DFT results

Sc2TaAsO8 (space group Cmmm) was studied in HISS, where its electron effective mass equals 0.78 mₑ.

Within r2SCAN, LiSr2AuO4 (space group P4/mmm) is found to have an electron effective mass of 1.09 mₑ.

Fr2PdH6 (space group Fm-3m) was studied in r2SCAN, where its electron effective mass equals 1.05 mₑ.

Within r2SCAN, CuGa3P2Se2 (space group P-4m2) is found to have an electron effective mass of 0.11 mₑ.

Within r2SCAN, SrPbTi2O6 (space group Pmm2) (remark: doubtful) is found to have an electron effective mass of 0.73 mₑ.

NiZnSn2O6 (space group R3) was studied in PBEsol, where its electron effective mass equals 0.22 mₑ.

BeCdHg3Te5 (space group P1) was studied in HSE06, where its electron effective mass equals 0.07 mₑ.

CsRbCaH4 (space group I4mm) was studied in mTASK, where its electron effective mass equals 0.92 mₑ.

Within r2SCAN, Sc2TiO5 (space group Cmcm) is found to have an electron effective mass of 3.32 mₑ.

K3NaSiCN4 (space group Cm) was studied in HSE06, where its electron effective mass equals 0.61 mₑ.

Within r2SCAN, Cu2MgSiSeSTe2 (space group Cm) is found to have an electron effective mass of 0.22 mₑ.

Mg4HgZnO6 (space group P-3m1) was studied in LDA, where its electron effective mass equals 0.45 mₑ.

Within r²SCAN+D3(BJ)-ATM, ordered LiIn0.5Al0.5Se2 (space group I-42m) is found to have an electron effective mass of 0.22 mₑ.

Within r²SCAN+D4, CsGaAsH (space group P3m1) is found to have an electron effective mass of 0.10 mₑ.

BiAs2PS6 (space group Pm) was studied in rVV10, where its electron effective mass equals 0.52 mₑ.

MgCdZnS3 (space group P3m1) was studied in MVS, where its electron effective mass equals 0.24 mₑ.